Computed values

## monoclinic HfO2 (P2_1/c, no. 14), W_{Hf}–H_{i}, N↑ − N↓ equivalent to 1 μB at q = -2 and 0 μB at q = -3
DD-r2SCAN results
total mass-weighted distortion ΔQ (-2/-3): 2.50 amu^½ Å
max. atomic displacement, -2/-3: 0.20 Å

## amorphous In-Ga-Zn oxide (In:Ga:Zn = 3:1:1), In atom (neighbours O at 2.03, 2.24, 2.28, 2.33 and 2.33 Å; H at 1.86 Å; nearest metal Ga at 3.15 Å; 1.86 Å from the defect) at interstitial H (charge -1; as H on metal; nearest metals In at 1.9 Å, In at 1.9 Å, Ga at 3.2 Å, Ga at 3.3 Å and Ga at 3.3 Å)
LAK ΔSCF on r2SCAN geometries results
remark: not checked against measurements; a learned potential made the glass; usually not the lowest form at this charge; without the cell's charged background, about 0.2 eV higher per unit of positive charge
ΔE_B(In 3d) with respect to the pristine-film In average: 0.01 eV

## gas-phase electron-impact loss of the hmds ligand as a rearranged cation from PCl2(hmds), leaving neutral PCl2 with 2 e⁻ in the final state, hmds: bis(trimethylsilyl)amido
r2SCAN-D4//ωB97X-D3(BJ) results
remark: not checked against measurements
thermochemical threshold E_th(0 K): 9.11 eV

## single Ag atom adsorbed on the Cu(110) surface at a biaxial tensile strain of 3%
transition-state theory on PBEsol with r2SCAN+rVV10's prefactor results
remark: not checked against measurements
hopping rate per path in the second easiest direction at 25 °C: 3e-06 s⁻¹
hopping rate per path in the second easiest direction at 100 °C: 0.012 s⁻¹
hopping rate per path in the second easiest direction at 250 °C: 150 s⁻¹
hopping rate per path in the second easiest direction at 400 °C: 27000 s⁻¹

## surface reaction RhCl(PF3)2_ads → Rh(PF3)2_ads + Cl_ads on Rh(211) with 7.9 × 10¹⁴ cm⁻² of preadsorbed CH3, surface cell area 1.78 nm²
RPBE//rev-vdW-DF2 results
remark: the layer rearranges into a higher form than its reference, and a lower one may exist; a pose with a barely broken bond is lower; an adsorbed state may be short-lived; the barrier may be too high, as the path starts above the reactants' lowest state; the saddle has no imaginary mode on a rigid slab; the search may have missed a lower arrangement of the layer; the reactant is unbound in this method, so this means little
transition-state energy relative to the adsorbed reactant: 0.57 eV

## a-In2O3, O atom (bonded to 3 In; 3.57 Å from the defect) at interstitial H (charge +1; as a hydroxyl; nearest metals In at 2.6 Å, In at 2.7 Å, In at 3.1 Å, In at 3.3 Å and In at 3.4 Å)
r2SCAN meta-GGA results
remark: not checked against measurements; a learned potential made the glass; includes a lasting rearrangement of the glass; without the cell's charged background, about 0.2 eV higher per unit of positive charge; with the core hole its sign may differ
ΔE_B(O 1s, initial state) with respect to the pristine-film O average: 0.32 eV
initial-state oxygen 1s core-electron binding energy minus that of the same atom without the defect: 0.56 eV

## a-SiOC with 9% C and no H, with a single Ni interstitial, q = +1 e, Fermi level in mid-gap, arithmetic mean over the global-minimum sites of the cells
r2SCAN+rVV10 on r2SCAN geometries results
remark: not checked against measurements; the glass is a bond-switching model
formation energy in the Ni-rich limit (bulk Ni reference): 2.32 eV
solution energy referenced to the isolated Ni atom: -2.53 eV

## wurtzite BeO, interstitial N diffusion, path: the lowest for long-range travel, charge -1
r2SCAN meta-GGA results
remark: a rival form or path lies close; not checked against measurements
diffusion barrier at -1.5% volume change under isotropic (hydrostatic) strain: 1.676 eV
diffusion barrier at +1.5% volume change under isotropic (hydrostatic) strain: 1.675 eV
migration barrier E_m (ε_biaxial = +2%, (001) plane): 1.415 eV
diffusion barrier for the most favourable orientation under uniaxial [100] loading, strain -1%: 1.655 eV
diffusion barrier for the most favourable orientation under uniaxial [100] loading, strain +1%: 1.591 eV

## ordered Hf0.5Zr0.5O2 (Pc, no. 7), Si_{Hf}–Va_{O}, polar orthorhombic phase, Hf and Zr in alternate (001) planes, charge -1, spin 1/2, on the O site with 2 Hf and 1 Zr at a mean 2.11 Å, about C1 symmetry, nucleus: O with 1 Si at 1.73 Å, 1 Hf at 2.09 Å and 1 Zr at 2.28 Å, 1.73 Å from the atom with the most spin
HSE06 hybrid DFT results
isotropic hyperfine parameter a for ¹⁷O: -14.9 MHz
electron–nuclear dipolar coupling constant T for ¹⁷O (A∥ = A_iso + 2T): -5.52 MHz
spin density integrated over the atom's Voronoi cell: 0.036 electrons
integrated s spin density inside the atomic PAW sphere: 0.002 electrons
p-projected spin magnetization within the atom's PAW sphere: 0.020 electrons

## C_Si near the nitrided SiO2/4H-SiC(11-20) heterointerface, 0.9 Å into the 4H-SiC from interface 1, at a site bonded to 1 C + 2 N + 1 O, Fermi level at the VBM of 4H-SiC, against graphite and Si
HISS results
remark: one site in one model; not checked against measurements
E_f (q = +2): 6.01 eV
E_f (q = +1): 5.54 eV
E_f (q = 0): 5.87 eV
E_f (q = -1): 9.53 eV
E_f (q = -2): 14.05 eV

## a-GaZnO (Ga:Zn = 5:1), O atom (neighbours Ga at 1.81 Å (which has 4 O), Ga at 1.92 Å (5 O), Zn at 2.02 Å (4 O)), defect-free, melt-quenched sample 5, broadened by 1 eV, energy scale aligned to the experimental peak of ZnO
LAK with a full core hole on r2SCAN geometries results
remark: not checked against measurements; a learned potential made the glass
O K-edge XAS peak cross-section (1st of 3 peaks): 0.92 Mb
O K-edge XAS intensity at the top of peak 2 of 3 (as a cross section): 0.88 Mb
photoabsorption cross-section σ at the 3rd of 3 O K-edge peaks: 0.41 Mb

## gas-phase ZrCl3(hmds) → ZrCl3 + hmds, hmds: bis(trimethylsilyl)amido
PBE0-D3(BJ)//ωB97X-D3(BJ) results
remark: not checked against measurements
bond dissociation energy at 0 K: 4.58 eV

## otherwise H-covered Si(110), band of the symmetric Ge-H stretch of GeH3 bonded to Ge (mixed with the symmetric Ge-H stretch of GeH3 bonded to Si; one mode per cell) at the reacting site after the step Ge2H6(g) → GeH3* + GeH3* (at two bonded surface atoms (bare Si and bare Ge)), 1.3 nm² cell
GGA-PBEsol results
remark: the product may have lower forms
mean bond distance of the stretching bonds: 1.539 Å

## missing O atom near the interface of noncrystalline SiO2 with the β-Ga2O3(010) surface, d = 0.4 Å from interface 1 into a-SiO2, first shell 2 Ga / 1 Si
HSE06 hybrid DFT results
remark: one site in one model; a metastable level; not converged with the cell's size; this method missed its lab check
ε(+2/+1) above the β-Ga2O3 valence band maximum: 3.75 eV
transition level below conduction band of β-Ga2O3 (+2/+1): 0.44 eV
ε(+2/+1) − E_VBM, a-SiO2: 4.28 eV
(+2/+1) charge transition level below the CBM of amorphous SiO2: 3.19 eV
ε(+1/0) above the β-Ga2O3 valence band maximum: 2.44 eV
transition level below conduction band of β-Ga2O3 (+1/0): 1.76 eV

## Ni(CH2CHCH2)2(ads) → Ni(CH2CHCH2)(ads) + CH2CHCH2(ads) on δ-Ni2Si(100) with Ni termination, axes b < a < c
harmonic transition-state theory on RPBE//rev-vdW-DF2 results
log10 of the rate constant of the forward reaction in s⁻¹ at 200 °C: 9.8
log10 of the rate constant of the forward reaction in s⁻¹ at 300 °C: 10.4
log10 of the rate constant of the forward reaction in s⁻¹ at 400 °C: 10.8

## C-type Y2O3, Bi_{Y}, charge +1, spin 1/2, on the Y site with 6 O at a mean 2.28 Å, about S6 symmetry, nucleus: O with 1 Bi at 2.26 Å and 3 Y at 2.29 to 2.37 Å, 2.26 Å from the atom with the most spin, mean of 6 alike
PBEsol on HSE06 geometries results
remark: this charge is never the stable one
isotropic hyperfine parameter a for ¹⁷O: -30.1 MHz
electron–nuclear dipolar coupling constant T for ¹⁷O (A∥ = A_iso + 2T): -17.4 MHz
eQV_zz/h at the ¹⁷O nucleus: -3.94 MHz
spin density integrated over the atom's Voronoi cell: 0.117 electrons

## O vacancy near the amorphous HfO2/amorphous Al2O3 interface, layer: amorphous HfO2, distance from interface 1: 1.9 Å, bonded atoms: 3 Hf
HSE06 hybrid DFT results
remark: one site in one model
M_tot (spin) for charge state -1: 1 Bohr magnetons
R_min(Hf-Hf) across the vacancy (charge -1): 3.42 Å
largest atomic Hirshfeld spin population, on Hf, charge state -1: 0.30 Bohr magnetons

## C-type La2O3, Si_{O}
r2SCAN meta-GGA results
remark: this charge state isn't settled
distance between Si and its nearest neighbor O in the +3 charge state: 1.69 Å
magnitude of the Si displacement from its lattice site for defect charge +3: 2.63 Å
distance between Si and its nearest neighbor O in the 0 charge state: 1.82 Å
magnitude of the Si displacement from its lattice site for defect charge 0: 1.72 Å
distance between Si and its nearest neighbor La in the -2 charge state: 2.72 Å
magnitude of the Si displacement from its lattice site for defect charge -2: 0.99 Å

## the aqueous cleavage of the Si-O bond of SiH(OSiH3)2-OSiH3 (a cluster model of hydrogen silsesquioxane) by HF2⁻, 3 further explicit waters, etchant at 1 mol/L, an alternative to the lowest path found, associative path
PBE0-D3(BJ)/SMD//B3LYP-D4 results
remark: this method missed its lab check; rough, as a constrained structure stands in for a saddle
activation free energy at 25 °C (largest rise from the reactants or any earlier minimum): 58.2 kJ/mol

## Ge dangling bond backed by Si_2Ge, with added F, in the interface region of SiO2 on a strain-relaxed Si0.5Ge0.5(001) substrate, distance from interface 1 into the Si0.5Ge0.5: 0.9 Å
HISS results
remark: one site in one model; the site was built around H, so may be tight; a lower structure may be missing; not checked against measurements
passivation reaction energy relative to F2 molecules, with the Fermi level at Si0.5Ge0.5 midgap (negative if exothermic): -4.29 eV
ΔE_r of passivation by HF releasing 1/2 H2 (ΔE_r < 0 exothermic), E_F = midgap of Si0.5Ge0.5: -1.25 eV

## wurtzite ZnO (P63mc), Mo on Zn's site, charge +3, spin 1/2, about Cs symmetry, nucleus: Mo with 5 O at 1.79 to 2.16 Å, part of the defect and with the most spin
HSE06 hybrid DFT results
remark: transition-metal guests' couplings missed their lab check; the orbital term is left out, and may be large
a_iso for molybdenum-95: 91.2 MHz
anisotropic ⁹⁵Mo hyperfine constant b (A∥ = a + 2b): 34.8 MHz

## OH-terminated α-cristobalite SiO2(101), 4.9 single SiOH/nm², reaction O-GaEt2* + O3 → O-GaEt(OOOEt)* (oxidant's insertion; following O-H* + GaEt3 → O-GaEt2* + C2H6; the grafted Ga is bonded to one O and one OH of the surface), 1.63 nm² surface cell
rev-vdW-DF2//r2SCAN+rVV10 results
remark: not checked against measurements; a barrierless path may exist; a higher saddle may lie on the way; one determinant describes ozone poorly; the saddle covers only a later part of the step; the saddle covers only part of the step
reverse barrier: 2.24 eV

## hydrogen interstitial (H_i) in amorphous In-Mg oxide with In:Mg = 5:1, simulation cell of 145 atoms, sample ID 3
r2SCAN + transition-state theory results
remark: a learned potential made the glass; the activation energy is too high, to judge by measurements on In-Ga-Zn oxides
activation energy for defect diffusion (charge +1, 100–400 °C): 1.22 eV
log10 of the Arrhenius prefactor of the diffusivity in cm²/s for charge +1 between 100 and 400 °C: -1.1

## amorphous In-Ga-Zn-O (In:Ga:Zn = 10:1:1), 15 O atoms (those within 4 Å of the defect) at an O vacancy holding one H (charge -1; as H on metal; the missing O was bonded to 4 In; nearest metals In at 2.0 Å, In at 2.0 Å, In at 2.5 Å, In at 2.5 Å and Zn at 3.4 Å)
r2SCAN meta-GGA results
remark: not checked against measurements; a learned potential made the glass; it may ionize in a larger cell; metals trap two of the electrons, and in HSE06 such forms are almost never as stable as charge +1; without the cell's charged background, about 0.2 eV higher per unit of positive charge
average initial-state O 1s core-level binding energy shift relative to the same atoms in the defect-free structure: -0.06 eV